## ordered In0.6Ga0.4As (Imm2)
DFT-r2SCAN results
highest zone-centre vibration of the computed cell: 251.8 cm⁻¹

## TiIrCoAl (F-43m)
SCAN results
formation energy: -1.07 eV per atom

## In4SbAsBi2 (I-4)
MACE-MPA-0 (machine-learned potential) results
formation energy: -0.07 eV per atom

## γ-TiAl
MS2 results
calculated band gap: 0.00 eV
lab value: TiAl (phase not stated): band gap 0 eV (metallic, no gap)

## ZnAt2 (P42/nmc)
DFT (LDA) results
formation energy: -0.56 eV per atom

## SrMg2Ti2O7 (Imm2), -2% uniaxial strain along [100]
DFT-PBEsol results
energy relative to the unstrained cell: 3.117 meV/atom
uniaxial stress, positive in tension: -4.377 GPa

## Zn7S4TeSe2 (Cm)
SevenNet-l3i5 (machine-learned potential) results
lowest optical phonon at the zone centre (negative if imaginary): 38.40 cm⁻¹

## YPdAl2 (Cmcm)
DFT-HSE06 results
calculated band gap: 0.00 eV

## full-Heusler TiFe2Ge (Fm-3m)
PET-OMat-S (machine-learned potential) results
formation energy: -0.48 eV per atom

## ordered Mg0.25Hg0.75S0.5Te0.5 (Amm2)
DFT-PBEsol results
volume: 29.2 Å³ per atom

## La2CoNiSe6 (R-3)
DFT-PBEsol results
elastic constant C33: 107.6 GPa
elastic constant C44: 16.81 GPa
Poisson's ratio (Hill average): 0.403
longitudinal speed of sound in a polycrystal: 4.075 km/s
transverse speed of sound in a polycrystal: 1.641 km/s
elastic Debye temperature: 202.2 K

## YScAl2N4 (P4/mmm)
DFT-HSE06 results
calculated smallest direct gap: 1.766 eV

## ScY2P (R-3m)
DFT-PBEsol results
volume: 26.5 Å³ per atom

## Na4GaI2Cl3 (Cm)
r2SCAN+rVV10 results
volume: 26.8 Å³ per atom

## Li3N (Pm-3m)
RPA@r2SCAN results
formation energy: -0.44 eV per atom
lab value: Li3N (P6/mmm): formation enthalpy -164 kJ/mol

## ordered Ba2Sb0.25P0.75 (Amm2)
DFT-HSE06 results
formation energy: -0.88 eV per atom